First-principles data

| formula | system | functional | remark | no. of free carriers per dopant (host conduction or valence band) |
|---|---|---|---|---|
| InGaZnO4 (R3m) with B on 11.1% of the In sites (1.4×10²¹ cm⁻³) | crystal with Ga and Zn in separate layers, periodic array of neutral dopants, at the undoped r2SCAN lattice, site symmetry m, no spin-orbit coupling | TASK on r2SCAN geometries | not checked against measurements; another form is close in energy, and other methods may prefer it | 0.00 |
| InAlP2 (P-4m2) with Ge on 12.5% of the In sites (1.4×10²¹ cm⁻³) | ordered alloy, periodic array of neutral dopants, at the undoped r2SCAN lattice, no spin-orbit coupling | HSE06 on r2SCAN geometries | not checked against measurements; one dopant per cell can't show mixed charge states | 0.00 |
| ZnO:Re (P63mc, [Re] = 1.2×10²¹ cm⁻³, 2.78% of Zn sites) | periodic array of neutral dopants, at the undoped r2SCAN lattice, site symmetry 1, no spin-orbit coupling | r2SCAN | not checked against measurements; another form is close in energy, and other methods may prefer it; one dopant per cell can't show mixed charge states | 0.00 |
| F-substituted GaN (P63mc, N-site dopant fraction 1.39%, dopant density 6.1×10²⁰ cm⁻³) | periodic array of neutral dopants, at the undoped r2SCAN lattice, site symmetry m, no spin-orbit coupling | TASK on r2SCAN geometries | not checked against measurements; another form is close in energy, and other methods may prefer it; one dopant per cell can't show mixed charge states | 0.00 |
| AlN:As (P63mc, [As] = 1.3×10²¹ cm⁻³, 2.78% of N sites) | periodic array of neutral dopants, at the undoped r2SCAN lattice, no spin-orbit coupling | TASK on r2SCAN geometries | not checked against measurements | 0.00 |
| Ia-3 In2O3 with 4.8×10²⁰ Se atoms/cm³ occupying 1.04% of the O positions | periodic array of neutral dopants, at the undoped r2SCAN lattice, no spin-orbit coupling | LAK on r2SCAN geometries | not checked against measurements | 0.00 |
| hafnium-doped c-SrTiO3 (Pm-3m) (Hf on 6.25% of Ti sites, 1.0×10²¹ Hf atoms per cm³) | periodic array of neutral dopants, at the undoped r2SCAN lattice, no spin-orbit coupling | TASK on r2SCAN geometries | not checked against measurements; forms that distort the whole host were lower | 0.00 |
| anatase TiO2 (I41/amd) with Sn on 3.12% of the Ti sites (9.1×10²⁰ cm⁻³) | periodic array of neutral dopants, at the undoped r2SCAN lattice, no spin-orbit coupling | TASK on r2SCAN geometries | not checked against measurements | 0.00 |